Computed values

Compound; Symmetry; Case; measured; Functional; Remark; Result
MgHgSe2; P-4m2; +2.4% (001) biaxial strain; -; r2SCAN; -; "unit-cell edge length a 4.419 Å; c lattice constant 5.757 Å; ρ 5.655 g cm⁻³; ⟨dNN⟩ 2.612 Å; shortest Se nearest-neighbour distance 2.585 Å; maximum first-shell bond length around selenium 2.691 Å"
InBPSb; R3m; -1.5% strain applied along the [0001] axis; -; r2SCAN; -; "unit-cell edge length a 3.941 Å; c lattice constant 19.38 Å; ρ 5.320 g cm⁻³; ⟨dNN⟩ 2.191 Å; shortest Sb nearest-neighbour distance 2.389 Å; maximum first-shell bond length around antimony 2.389 Å"
V4W; R-3m; -; -; r2SCAN; -; "unit-cell edge length a 4.273 Å; c lattice constant 13.07 Å; ρ 9.344 g cm⁻³; ⟨dNN⟩ 2.587 Å"
TiW4; P-1; -; -; r2SCAN; -; "unit-cell edge length a 2.766 Å; b-axis length 4.465 Å; c lattice constant 6.858 Å; ρ 16.41 g cm⁻³; ⟨dNN⟩ 2.715 Å; Ti–neighbour distance averaged over the 8 closest atoms 2.747 Å"
CdIn2SnAs4; I-42m; -; -; r2SCAN; -; "unit-cell edge length a 6.127 Å; c lattice constant 12.12 Å; ρ 5.551 g cm⁻³; ⟨dNN⟩ 2.633 Å; In–neighbour distance averaged over the 4 closest atoms 2.648 Å"
Hf2CrIn; P4/mmm; -; -; r2SCAN; -; "unit-cell edge length a 3.323 Å; c lattice constant 6.871 Å; ρ 11.47 g cm⁻³; ⟨dNN⟩ 2.846 Å; shortest Cr nearest-neighbour distance 2.775 Å; maximum first-shell bond length around chromium 2.775 Å"
Mo4STe7; P3m1; -2% strain applied along the [0001] axis; -; r2SCAN+rVV10; -; "unit-cell edge length a 3.500 Å; c lattice constant 27.35 Å; ρ 7.495 g cm⁻³; ⟨dNN⟩ 2.671 Å; shortest S nearest-neighbour distance 2.467 Å; maximum first-shell bond length around sulfur 2.467 Å"
AgLiIn2Se4; I-4; -; -; HSE06; -; "unit-cell edge length a 6.091 Å; c lattice constant 11.78 Å; ρ 5.017 g cm⁻³; ⟨dNN⟩ 2.589 Å; In–neighbour distance averaged over the 4 closest atoms 2.599 Å"
Mg2SSe; R-3m; at 2.5 GPa; -; r2SCAN; -; "unit-cell edge length a 3.728 Å; c lattice constant 18.27 Å; ρ 3.616 g cm⁻³; ⟨dNN⟩ 2.620 Å; shortest Se nearest-neighbour distance 2.671 Å; maximum first-shell bond length around selenium 2.671 Å"
InF3; R-3c; -; a = 5.419, c = 14.43 Å (VF3 type); PBEsol; doubtful; "unit-cell edge length a 5.407 Å; c lattice constant 14.44 Å"
Sr2CdI6; P-31m; at 4.5 GPa; -; HSE06+D3; -; "unit-cell edge length a 7.514 Å; c lattice constant 6.546 Å; ρ 5.442 g cm⁻³; ⟨dNN⟩ 3.013 Å; shortest Cd nearest-neighbour distance 2.974 Å; maximum first-shell bond length around cadmium 2.974 Å"
SnGeSi4; I-4m2; -1.5% (001) biaxial strain; -; r2SCAN; -; "unit-cell edge length a 3.935 Å; c lattice constant 17.25 Å; ρ 3.777 g cm⁻³; ⟨dNN⟩ 2.401 Å; shortest Sn nearest-neighbour distance 2.543 Å; maximum first-shell bond length around tin 2.543 Å"